DFT results

formula	symmetry	system	method	result
Ag4ClI3	P3m1	-1% uniaxial strain along [11-20]	PBE+D3(BJ)	electron effective mass 0.24 m_e
InBi	Pmmn	-2% biaxial strain in the (001) plane	PET-OMAD-S (machine-learned potential)	energy relative to the unstrained cell 6.461 meV/atom; mean in-plane stress, positive in tension -1.849 GPa
CrMoCN	P3m1	-2% biaxial strain in the (0001) plane	DFT-PBEsol	density of states at the Fermi level 0.700 states/eV per atom; mean Fermi velocity 2.160 10⁵ m/s; spin polarisation near the Fermi level 54.23 %; largest spin moment on one atom 0.721 μB; energy relative to the unstrained cell 6.105 meV/atom; mean in-plane stress, positive in tension -4.951 GPa
Mg2PBr	P-6m2	+1.5% shear strain between [1-100] and [11-20]	DFT-PBEsol	hole mass (harmonic mean over directions) 0.882 m_e; energy relative to the unstrained cell 0.068 meV/atom; shear stress 0.056 GPa